First-principles data

LC-ωPBE-D3(BJ)/SMD//B3LYP-D4 with no outer waters gives the aqueous conversion of [Zn(C6H4O2)(OH)(H2O)]⁻ (distorted tetrahedral, singlet, ligand bound by 2 phenolic O) to [Zn(C6H4O2)(OH)(H2O)2]⁻ (trigonal bipyramidal, singlet, ligand bound by 2 phenolic O) (balanced by liquid water; ligand, in any protonation state: catecholate) (remark: not checked against measurements) a standard Gibbs energy difference (products − reactants) at 25 °C of 18.3 kJ/mol.